Relaxed structures from a DFT study of W on Hf's site near the interface of monoclinic HfO2(001) on amorphous SiO2

They can include metastable forms and reference structures, such as a clean host or a free molecule. Learned potentials proposed many of the starting structures, and made any amorphous part.

A periodic cell (Hf99O356Si78W, charge -3, net moment 3 μB), relaxed in HSE06:
534
Lattice="11.5873 11.5557 0 -11.3424 11.5557 0 0 0 26.6217" pbc="T T T"
O 0.921 6.616 0.024
O -0.943 1.832 0.098
O 0.508 4.024 0.103
O 8.017 8.835 0.103
O -3.522 8.86 0.13
O 3.452 11.223 0.06
O -7.992 11.283 0.077
O -0.808 13.351 0.106
O 0.706 15.596 0.052
O 2.991 20.172 0.074
O 2.971 8.341 0.184
O 1.333 18.263 0.216
O -5.106 15.666 0.279
O 6.301 15.702 0.313
O -1.823 5.298 0.54
O 0.693 9.211 0.499
O -8.572 13.785 0.534
O 2.945 13.786 0.517
O -1.634 16.821 0.493
O 0.72 20.857 0.534
W 4.093 6.521 0.583
O -3.85 11.803 0.596
O -6.005 7.037 0.748
Hf 5.694 11.344 0.721
Hf -5.747 11.418 0.67
O 7.589 11.776 0.721
Hf 3.673 18.331 0.937
Hf -1.401 8.984 0.956
Hf -1.381 20.564 0.983
Hf 0.797 2.226 1.236
Hf 0.948 13.743 1.227
Hf -3.682 4.496 1.254
Hf -3.534 16.021 1.255
Hf -2.194 12.33 1.41
Hf 9.277 12.348 1.412
Hf 4.883 14.737 1.397
Hf -6.598 14.771 1.375
Hf -9.061 10.082 1.538
O 3.446 4.765 1.634
Hf 0.176 5.58 1.583
Hf 6.695 7.86 1.585
Hf 2.466 9.982 1.567
Hf 0.26 17.123 1.591
Hf -4.631 8 1.678
O -10.15 11.843 1.782
O 1.352 11.829 1.773
O -2.966 14.219 1.818
O 8.453 14.252 1.817
O 3.761 16.45 1.759
O -5.609 9.737 1.888
O 5.824 9.675 1.876
O -0.832 7.34 1.999
O -0.694 18.898 1.998
O 5.438 6.26 2.055
O -1.326 10.673 2.39
O 10.149 10.693 2.405
O -5.862 12.968 2.359
O 5.648 13.041 2.399
O -3.432 17.723 2.408
O -3.721 6.174 2.47
O 1.057 15.306 2.538
O 0.899 3.745 2.573
O -8.178 8.344 2.556
O -0.635 1.737 2.749
O -2.834 8.659 2.724
O 8.62 8.693 2.686
O 3.916 11.033 2.73
O -0.488 13.278 2.736
O 3.291 8.499 2.753
O -7.623 10.948 2.792
O -4.982 15.512 2.803
O 6.443 15.589 2.834
O 1.815 17.812 2.826
O 1.585 6.271 2.896
O -1.155 5.106 3.233
O 1.196 9.711 3.237
O -7.75 14.407 3.238
O 3.674 14.401 3.221
O -0.978 16.662 3.234
O -3.19 12.089 3.274
O 8.35 12.158 3.326
O 1.384 21.286 3.282
O -5.582 7.579 3.486
Hf 2.638 4.633 3.6
Hf -11.124 11.545 3.647
Hf 0.37 11.524 3.627
Hf -1.945 6.962 3.704
O 6.184 7.808 3.735
Hf -6.634 9.343 3.735
Hf -4.192 13.829 3.689
Hf 7.289 13.848 3.685
Hf 2.757 16.163 3.685
Hf -1.893 18.532 3.669
Hf 4.887 9.354 3.761
Hf -7.364 12.602 4.01
Hf 4.121 12.603 4.022
Hf -5.135 17.347 3.974
Hf 1.818 7.929 4.137
Hf -2.787 10.287 4.088
Hf 8.667 10.295 4.069
Hf -0.472 14.898 4.141
Hf 1.874 19.478 4.123
Hf -0.59 3.363 4.155
Hf -5.136 5.695 4.172
O 6.665 10.257 4.415
O 2.079 12.334 4.415
O -9.404 12.357 4.406
O -2.599 3.063 4.523
O 4.281 5.4 4.48
O -4.807 10.015 4.46
O -2.466 14.569 4.498
O 4.453 16.942 4.487
O -0.243 7.587 4.573
O -0.123 19.119 4.562
O -0.92 10.56 5.046
O -5.485 12.83 5.029
O 1.322 3.651 5.109
O -3.242 5.944 5.128
O 10.556 10.549 5.052
O 5.999 12.913 5.065
O 1.437 15.192 5.099
O -3.148 17.473 5.069
O -7.83 8.244 5.154
O 3.69 8.236 5.236
O -0.305 1.472 5.345
O -7.09 10.704 5.349
O -0.172 13.022 5.342
O -2.405 19.951 5.35
O -2.511 8.395 5.388
O 4.376 10.736 5.356
O -4.74 15.264 5.364
O 6.736 15.362 5.4
O 2.191 17.626 5.415
O 2.06 6.115 5.454
O 1.377 9.011 5.91
O -3.183 11.305 5.919
O -7.738 13.58 5.907
O 3.725 13.622 5.906
O -0.844 15.934 5.945
O 1.484 20.518 5.928
O -0.953 4.4 5.966
O 5.942 6.533 6.044
O 8.31 11.28 5.966
O -5.505 6.613 6.051
Hf 1.604 1.756 6.265
Hf -2.967 4.069 6.338
Hf -0.594 8.635 6.324
Hf -5.181 10.968 6.273
Hf 6.306 10.996 6.284
Hf 1.729 13.293 6.268
Hf -2.889 15.635 6.279
Hf -0.505 20.18 6.313
Hf 3.939 6.359 6.372
Hf 4.053 17.923 6.36
Hf -8.365 9.659 6.728
Hf 3.127 9.656 6.744
Hf -1.438 11.991 6.689
Hf 10.041 11.979 6.702
Hf -6.022 14.309 6.694
Hf 5.448 14.324 6.709
Hf -3.684 18.886 6.705
Hf 0.795 5.08 6.772
Hf -3.756 7.36 6.782
Hf 0.884 16.62 6.763
O -9.334 11.449 7.039
O 4.35 4.514 7.145
O -4.746 9.132 7.111
O 6.681 9.118 7.056
O 2.149 11.457 7.056
O -2.377 13.805 7.122
O 9.1 13.801 7.139
O 4.494 16.104 7.148
O -0.144 6.87 7.244
O -0.034 18.412 7.222
O -0.587 10.297 7.645
O -0.457 21.84 7.647
O 1.657 3.363 7.724
O -5.131 12.612 7.655
O 6.341 12.629 7.671
O 1.773 14.921 7.711
O -2.78 17.227 7.732
O -2.888 5.671 7.779
O -7.465 7.968 7.764
O 3.998 7.962 7.805
O -6.68 10.528 7.93
O 4.793 10.534 7.939
O 0.113 1.303 7.958
O -2.107 8.204 8.043
O 0.227 12.854 7.951
O -4.326 15.197 7.976
O 7.154 15.195 7.999
O 2.57 17.484 8.034
O -1.991 19.761 8.015
O 2.453 5.919 8.061
O 2.003 9.304 8.509
O -2.519 11.647 8.513
O 8.968 11.654 8.536
O 4.402 13.996 8.54
O 2.138 20.868 8.511
O -0.306 4.717 8.628
O -7.054 13.988 8.554
O -0.193 16.268 8.608
O -4.802 7.041 8.685
O 6.665 7.043 8.661
Hf -5.797 8.814 8.925
Hf 5.676 8.81 8.915
Hf -10.375 11.121 8.863
Hf 1.09 11.117 8.86
Hf -3.433 13.439 8.869
Hf 8.044 13.437 8.894
Hf 3.328 4.207 8.965
Hf 3.44 15.77 8.953
Hf -1.123 18.076 9.027
Hf -1.222 6.522 9.057
Hf -2.086 9.849 9.341
Hf 9.383 9.835 9.334
Hf -6.636 12.155 9.273
Hf 4.83 12.161 9.275
Hf 0.167 2.905 9.367
Hf -4.359 5.215 9.423
Hf 2.498 7.559 9.446
Hf 0.277 14.455 9.353
Hf -4.24 16.769 9.388
Hf 2.606 19.115 9.432
O -4.072 9.541 9.73
O 7.396 9.549 9.716
O -8.634 11.817 9.673
O 2.833 11.814 9.672
O -1.82 2.454 9.879
O 0.53 7.117 9.929
O -1.708 13.995 9.867
O -6.242 16.469 9.855
O 5.219 16.455 9.861
O 0.639 18.676 9.903
O -0.213 10.136 10.203
O -4.755 12.4 10.248
O -0.088 21.688 10.2
O 2.024 3.181 10.321
O 6.712 12.406 10.256
O 2.135 14.739 10.301
O -2.507 5.39 10.408
O -7.049 7.739 10.389
O 4.431 7.745 10.403
O -2.388 16.925 10.358
O -6.328 10.227 10.511
O 5.144 10.235 10.509
O 0.589 12.552 10.548
O -4.015 14.853 10.513
O 7.463 14.856 10.532
O 0.468 0.996 10.553
O 2.834 5.603 10.642
O 2.949 17.157 10.622
O -1.771 7.915 10.746
O -1.66 19.464 10.734
O 2.111 8.848 11.109
O -2.497 10.959 11.136
O 8.969 10.954 11.136
O -7.022 13.166 11.081
O 4.442 13.185 11.068
O 2.224 20.395 11.103
O -0.099 15.438 11.24
O -0.207 3.885 11.263
O -4.754 6.135 11.525
Hf -9.018 12.77 11.523
Hf 2.446 12.768 11.512
O -4.618 17.694 11.531
Hf -2.243 3.644 11.58
Hf 4.72 5.94 11.608
Hf -4.405 10.462 11.591
Hf 7.061 10.469 11.585
Hf -2.136 15.199 11.553
Hf 4.831 17.488 11.604
Hf 0.115 8.264 11.704
Hf 0.228 19.812 11.688
Hf -0.712 11.541 11.822
Hf 10.751 11.536 11.818
Hf -5.211 13.761 11.774
Hf 6.254 13.767 11.784
Hf -7.625 9.469 11.886
Hf 3.851 9.477 11.887
Hf 1.563 4.597 12.029
Hf 1.671 16.146 12.002
Hf -3.052 7.041 12.377
O -3.934 8.77 12.382
O 7.523 8.779 12.388
O -8.453 11.141 12.355
O 3.02 11.152 12.356
Hf -2.939 18.607 12.395
O -6.331 15.413 12.473
O 5.133 15.42 12.487
O 1.573 18.423 12.546
O 1.46 6.887 12.573
O -0.447 9.851 12.716
O -0.326 21.398 12.705
O -1.711 13.203 12.8
O 9.757 13.207 12.801
O 2.658 14.451 12.837
O 2.547 2.896 12.866
O -4.15 12.235 12.875
O 7.321 12.238 12.875
O -7.481 7.722 13.003
O 4.004 7.736 13.007
O -3.728 14.635 13.027
O 7.737 14.638 13.039
O -2.11 4.95 13.098
O -6.014 10.511 13.08
O 5.453 10.518 13.082
O -2.002 16.519 13.063
O -0.983 7.083 13.193
O -10.667 12.201 13.162
O 0.795 12.211 13.165
O -0.861 18.64 13.189
O 3.296 5.409 13.259
O 3.403 16.946 13.251
Si -7.331 14.675 13.54
Si 4.112 14.673 13.528
Si 2.72 6.896 13.578
O -6.567 13.163 13.623
O 4.896 13.168 13.6
Si -3.103 13.267 13.632
Si 8.366 13.269 13.636
O 0.592 16.335 13.634
Si 2.822 18.432 13.566
O 0.483 4.794 13.661
Si -0.872 5.592 13.94
Si -0.758 17.137 13.914
Si -6.319 11.606 14.228
Si 5.143 11.619 14.221
O 1.596 9.822 14.273
O 1.703 21.346 14.263
O -3.419 6.936 14.367
O -3.279 18.499 14.392
Si -10.667 11.248 14.453
Si 0.805 11.273 14.467
O -7.378 15.15 15.04
O 4.003 15.08 15.045
O 2.309 7.404 15.063
O -7.553 11.046 15.069
O -0.689 11 15.091
O 10.761 10.989 15.061
O 3.913 11.074 15.075
O 2.392 18.924 15.051
O -3.167 13.239 15.258
O 8.307 13.248 15.263
O -5.217 11.782 15.389
O 6.247 11.813 15.374
O -1.049 5.39 15.546
Si 1.62 8.794 15.535
O -0.94 16.905 15.513
Si 1.712 20.317 15.525
O -2.495 9.082 15.605
O 8.935 9.101 15.631
O -9.858 11.912 15.717
O 1.614 11.955 15.722
Si -3.268 7.649 15.781
Si -3.116 19.19 15.818
O 0.08 8.629 15.966
Si -1.104 9.747 16.04
O 0.171 20.176 15.966
Si -1 21.311 16.031
Si -4.458 12.916 16.232
Si 6.998 12.948 16.22
Si -8.586 11.081 16.288
Si 2.887 11.129 16.299
O -4.72 7.894 16.431
O 6.103 14.299 16.435
O 6.79 7.78 16.521
O -5.363 14.252 16.478
Si -6.744 15.114 16.508
Si 4.707 15.138 16.48
O -9.013 9.548 16.66
O 2.459 9.597 16.677
O 4.863 16.714 16.782
O 4.794 5.102 16.916
O -2.507 6.831 16.987
O -2.274 18.414 16.996
Si -1.248 5.831 17.083
Si -1.064 17.354 17.052
O -7.884 14.456 17.434
O -1.205 10.278 17.547
O 10.273 10.323 17.525
O 3.632 14.517 17.501
O 0.312 18.05 17.546
O 0.071 6.598 17.616
O 4.535 7.696 17.623
O -7.97 11.817 17.572
O 3.512 11.876 17.574
O -6.895 7.691 17.709
O -4.108 12.296 17.683
O 7.315 12.331 17.679
Si -5.387 8.307 17.824
Si 6.033 8.311 17.826
O 6.287 9.9 17.837
O 2.554 6.003 18.046
Si 4.145 6.155 17.966
O -5.171 9.893 17.963
Si 4.322 17.683 17.965
O -1.456 4.651 18.22
O -1.307 16.174 18.178
O 2.752 17.521 18.213
Si -8.314 13.203 18.339
Si 3.193 13.247 18.378
O 1.459 1.664 18.679
Si -4.419 11.091 18.748
Si 7.011 11.073 18.684
O 1.625 13.273 18.725
Si 1.168 6.379 18.768
Si 1.306 17.899 18.801
Si -1.383 10.567 19.11
Si 10.046 10.578 19.086
O -4.789 7.654 19.195
O 6.489 7.779 19.299
O 8.442 10.666 19.339
O 5.135 17.168 19.258
O 4.799 5.769 19.385
O -2.982 10.683 19.397
O -0.59 11.922 19.463
O 10.814 11.933 19.483
O 1.341 7.717 19.633
O -7.401 13.284 19.646
O 1.403 19.268 19.63
Si -0.754 4.371 19.689
O 0.651 5.176 19.712
O 4.113 13.297 19.686
Si -0.675 15.909 19.679
O 5.938 11.384 19.844
O 0.717 16.739 19.757
Si 0.364 1.451 19.858
O -5.471 11.477 19.906
Si 0.513 13.017 19.88
O -0.623 20.939 19.948
O -0.442 2.829 19.996
O -0.697 9.383 19.983
O -0.327 14.378 20.022
Si -5.302 6.394 20.067
Si 5.983 6.516 20.185
O -4.064 5.417 20.336
O -9.667 10.115 20.449
O -4.099 17.093 20.353
Si 0.76 8.909 20.533
O 1.842 10.124 20.463
Si 0.824 20.468 20.515
Si -6.549 12.395 20.681
Si 4.958 12.35 20.678
O -1.674 16.386 20.848
O -1.658 4.858 20.937
O -10.167 12.542 21.197
O 1.318 12.543 21.223
O -5.995 6.796 21.48
O -7.673 11.547 21.518
O 3.821 11.559 21.546
O 5.994 13.267 21.491
O -5.627 13.396 21.517
Si -3.106 16.62 21.536
Si -3.12 4.995 21.579
O 5.353 6.883 21.631
Si -9.272 11.225 21.581
Si 2.223 11.229 21.603
O 5.387 15.731 22.001
O 0.637 8.448 22.078
O -3.729 15.231 22.137
O -6.303 15.843 22.12
O 0.663 20.034 22.065
O 7.903 15.126 22.168
Si 6.401 14.53 22.392
Si -5.23 14.663 22.418
Si 5.176 17.233 22.578
O -3.003 17.803 22.648
O -3.165 6.183 22.695
Si 4.971 5.783 22.78
O -9.728 10.589 23.013
O 1.777 10.586 23.034
O 3.68 17.34 23.104
Si 0.867 20.89 23.428
O 3.623 6.07 23.546
Si 0.843 9.287 23.454
O -5.449 5.832 23.86
O 6.209 13.971 23.902
O -5.344 14.077 23.923
O -5.204 17.336 23.889
Si -4.05 6.591 24.015
O -0.606 9.762 23.959
Si -3.871 18.199 23.988
O -0.552 21.41 23.953
O 7.186 8.205 24.195
O -4.325 8.151 24.274
O -1.156 12.204 24.319
O 10.258 12.287 24.341
O 1.878 16.131 24.345
O -0.062 2.976 24.424
O -0.101 14.505 24.424
O -3.115 10.362 24.486
O 8.295 10.416 24.526
O 1.82 4.804 24.574
O 1.469 8.393 24.628
O 3.693 12.929 24.603
O -7.823 13.024 24.611
Si 3.369 16.669 24.561
O 1.45 19.956 24.602
O -0.539 17.043 24.747
O -0.771 5.42 24.756
Si -1.588 10.711 24.799
Si 9.811 10.792 24.823
Si 4.964 13.929 24.92
O 4.312 15.395 24.908
Si -6.565 14.035 24.964
Si 0.411 4.378 25.121
Si 3.299 5.382 25.051
O -7.187 15.489 25.139
Si 0.498 15.864 25.072
Si -0.323 1.614 25.207
Si -0.217 13.126 25.211
O -3.304 5.974 25.306
Si -4.153 9.41 25.304
Si 7.285 9.387 25.326
O -3.082 17.614 25.267
O -5.481 10.214 25.686
O 5.997 10.267 25.705
O -10.205 12.538 25.665
O 1.286 12.597 25.66
O 3.591 17.713 25.707
Si -1.755 6.184 25.78
Si -1.561 17.767 25.766
O -1.409 7.726 25.965
Si -8.58 12.612 25.988
Si 2.916 12.576 25.99
O -1.084 19.265 26.006
Si 1.481 8.056 26.224
Si 1.473 19.754 26.207
O -1.416 10.724 26.409
O 10.004 10.78 26.434
O -6.123 13.358 26.389
O 5.366 13.358 26.393
O 5.675 7.572 26.588
